DFT results

When Cu3 F2 S2 (space group P2<sub>1</sub>/c) is calculated with DFT-r2SCAN, the 44 component of the elastic stiffness tensor in Voigt notation is 19.2 GPa, the 55 component of the elastic stiffness tensor in Voigt notation is 21.9 GPa, the 66 component of the elastic stiffness tensor in Voigt notation is 11.9 GPa, the 15 component of the elastic stiffness tensor in Voigt notation is -9.4 GPa, the 25 component of the elastic stiffness tensor in Voigt notation is 8.8 GPa and the 35 component of the elastic stiffness tensor in Voigt notation is -18.1 GPa.
When Ce1 S6 Sb3 (space group P2<sub>1</sub>/m) is calculated with r2SCAN+rVV10, the average electron effective mass is 0.59 m_e.
When Ir1 Ni2 Y6 (space group Immm) is calculated with DFT-r2SCAN, the DOS at E<sub>F</sub> is 0.75 per eV per atom.
When Pt1 Sc6 Se5 (space group C2/m) is calculated with DFT-r2SCAN, the average volume of platinum atoms by Bader partitioning is 33.2 Å^3, the average volume of scandium atoms by Bader partitioning is 11.3 Å^3 and the average volume of selenium atoms by Bader partitioning is 29.8 Å^3.